| Crystal | Symmetry | System | Theory | Remark | Result |
|---|---|---|---|---|---|
| hydroxylated α-Al2O3(0001) slab with 15.3 bridging OH per nm² of surface | - | ordered monolayer of the silanetriol C11H24O3Si (O-H* + R-Si(OH)3 → O-Si(OH)2R* + H2O, R = undec-10-enyl), packing density 3.41 molecules/nm², 2 per supercell | rev-vdW-DF2 | not checked against measurements; the silanes aren't cross-linked | reaction energy per molecule (from the uncoated surface and the gas, negative if favourable) -1.16 eV; reaction energy per area (from the uncoated surface and the gas, negative if favourable) -4.0 eV/nm² |
| Hf(HBr)(NH2)Br3* formation from Hf(NH3)Br4* on Hf/N-terminated HfN(100) | - | - | optB88-vdW//rev-vdW-DF2 | this method puts whole depositions too far uphill | reaction energy (each species adsorbed separately) 1.51 eV |
| amorphous In-Ga-Zn oxide (In:Ga:Zn = 2:1:2) | - | Zn atom (bonded to 3 O; to 4 O without the defect; 2.38 Å from the defect) at an O vacancy holding one H (charge +1; as H on metal; the missing O was bonded to 2 In and 1 Zn; nearest metals In at 2.1 Å, Zn at 2.5 Å, Zn at 2.6 Å, In at 2.7 Å and Zn at 3.2 Å) | DFT-r2SCAN | not checked against measurements; a learned potential made the glass; without the cell's charged background, about 0.2 eV higher per unit of positive charge; with the core hole its sign may differ | initial-state Zn 1s binding-energy shift (relative to its element's mean in the defect-free film) 0.32 eV; initial-state Zn 1s binding-energy shift (relative to the same atom without the defect) 0.39 eV |
| Ga-vacancy defect near the interface of a pseudomorphically strained Al0.25Ga0.75N epilayer on GaN(0001) | - | 4.2 Å into the Al0.25Ga0.75N from interface 1, the Ga face, (0001), of GaN against Al0.25Ga0.75N | DFT-r2SCAN | one site in one model; the defect moves or rebonds away from this site; the same calculation in HSE06 missed its lab check | transition level above valence band of GaN (+3/0) 0.05 eV |
| amorphous In-Ga-Zn oxide (In:Ga:Zn = 3:1:1) | - | In atom (bonded to 5 O; to 6 O without the defect; 2.24 Å from the defect) at an O vacancy with one H 2.9 Å away (charge -1; as H on metal; the missing O was bonded to 2 In, 1 Ga and 1 Zn; the metals nearest to the vacant site are Ga at 1.4 Å, In at 2.0 Å, In at 2.2 Å, Zn at 2.4 Å and Ga at 3.2 Å) | DFT-r2SCAN | such values missed their lab check, which had only other elements; a learned potential made the glass; the structure isn't a minimum in HSE06; it may ionize in a larger cell; metals trap two of the electrons, and in HSE06 such forms are almost never as stable as charge +1 | quadrupole coupling C_Q of ¹¹⁵In -231 MHz; field-gradient asymmetry η 0.61 |
| InGaZnO4 in the amorphous state | - | reaction In-O + HCl → In-Cl + H-O of one molecule with one In-O bond, indium–oxygen bond of 2.2 Å taken as representative, attacked indium with 5 O neighbours, leaving oxygen bonded to 2 Zn and 2 In at 103°, 104° and 105° to the bond, in the product | r2SCAN+rVV10 | a learned potential made the glass; other bonds change too; the molecule falls apart with no barrier | distance from the attacked In to the leaving O 3.74 Å; distance from the attacked In to the molecule's Cl 2.64 Å; distance from the molecule's Cl to the transferred H 3.05 Å; distance from the leaving O to the transferred H 0.98 Å |
| hydroxylated (101) face of α-cristobalite SiO2 with 4.9 OH nm⁻² present as single silanols | - | band of the O-C stretch of CH3 bonded to O (mixed with the Hf-O stretch of O bonded to C and Hf; the highest in wavenumber of 3 such; one mode per cell) at the reacting site before the step O-Hf(OMe)3* + H2S → O-Hf(OMe)2(SH)* + MeOH (earlier: Hf(OMe)4 monomer binds at O-H and loses OMe as MeOH), cell area 1.6 nm² | DFT-PBEsol | - | mean length of the stretching bonds 1.395 Å |
| clean (110) surface of InAs | - | reaction Ga(C2H5)3(g) → Ga(C2H5)2* + C2H5* (dissociative adsorption; Ga(C2H5)2 goes to the As atom and C2H5 to the In atom) at two bonded surface atoms (bare In and bare As), 1.57 nm² surface cell | r2SCAN+rVV10 | - | Ga-As distance at the transition state (a bond that the reaction forms) 2.54 Å; C-In distance at the transition state (a bond that the reaction forms) 2.36 Å; Ga-C distance at the transition state (a bond that the reaction breaks) 2.43 Å; lower bound on the transition state's imaginary frequency 43 cm-1 |
| V_O–2H complex near the Al2O3/Ga-terminated GaAs(001) interface | - | 0.1 Å into the amorphous Al2O3 from interface 1, the upper cation-terminated (001) face of GaAs against Al2O3 | HISS | one site in one model; the passivant doesn't stay bonded at the defect; includes a wider rearrangement of the stack; the same calculation in HSE06 missed its lab check | transition level above valence band of GaAs (+4/+2) 0.52 eV |
| interstitial C near the interface of SiO2 on the polar faces of 4H-SiC (model 3) | - | 0.6 Å into the amorphous SiO2 from interface 2, the C face, (000-1), of 4H-SiC against SiO2, bonded to 1 C + 1 O at charge +2, bonded to 1 C + 1 H + 2 Si at charge -2 | DFT-HSE06 | one site in one model; one charge is only metastable; includes a wider rearrangement of the stack; the defect moves or rebonds away from this site; this method missed its lab check; includes rebonding | mass-weighted displacement ΔQ between the charge states (-1/-2) 23.1 amu^½ Å |
| amorphous InGaZnO4 with an amorphous Al2O3 overlayer | - | O vacancy with added S (charge 0; 5.3 Å into the amorphous Al2O3 from the interface; nearest its centre are S at 0.0 Å, Al at 2.2 Å and Al at 2.3 Å) in a stack | PBEsol on HSE06 geometries | atoms' shifts narrowly missed their lab check; one small model of the interface | initial-state Al 2p binding-energy shift caused by the defect (one atom 2.2 Å from the defect's centre) -0.01 eV; initial-state Al 2p binding-energy shift caused by the defect (one atom 2.3 Å from the defect's centre, the lower in value of 2 sorts there) -0.20 eV; initial-state Al 2p binding-energy shift caused by the defect (one atom 2.3 Å from the defect's centre, the higher in value of 2 sorts there) -0.07 eV; initial-state O 1s binding-energy shift caused by the defect (one atom 2.6 Å from the defect's centre) -0.25 eV; initial-state O 1s binding-energy shift caused by the defect (one atom 2.8 Å from the defect's centre) 0.05 eV; initial-state Al 2p binding-energy shift caused by the defect (one atom 2.9 Å from the defect's centre) 0.27 eV |
| otherwise H-covered Si(110) | - | band of the Si-H stretch of SiH bonded to three Si (the higher in wavenumber of 2 such; one mode per cell) at the reacting site after the step SiH3CH3(g) → SiH3* + CH3* (at two bonded surface atoms (bare Si and bare Si)), 1.3 nm² cell | rev-vdW-DF2 | the product may have lower forms | mean length of the stretching bonds 1.502 Å |
| one iron atom on free-standing monolayer 1H-WSe2 with oxygen in place of one selenium of the upper face | - | adatom arriving from the upper side, at its relaxed position | r2SCAN+rVV10 | this method missed its lab check | height above the sheet's mid-plane 2.67 Å |
| metathesis reaction WCl5 + GeH4 → WHCl4 + GeH3Cl in the gas phase | - | - | PW6B95-D3(BJ)//ωB97X-D3(BJ) | not checked against measurements; strong spin-orbit coupling is left out | activation enthalpy at 298 K (from separated reactants, doublet path) 63.8 kJ/mol |
| Ruddlesden-Popper phase Sr4Ti3O10 with 2 Ca substituted for Sr in a cell of 2 formula units | - | lowest arrangement found, stress-free, space group Pc | r2SCAN+rVV10 | not checked against measurements; the Ruddlesden-Popper cell can't hold tilts that may lower it | effective coordination number of Sr 10.3; largest displacement of Sr from its ideal site 0.09 Å; mean bond length of Ti 1.951 Å; shortest bond of Ti 1.897 Å; effective coordination number of Ti 5.9; largest displacement of Ti from its ideal site 0.14 Å |
| Al7BN8 | Cm | Pd on B's site, an ordered alloy | DD-RSH-CAM | less sure for a partly filled d or f shell; a charge may not be stable | transition level above valence band (+2/+1) 0.22 eV; transition level below conduction band (+2/+1) 5.68 eV |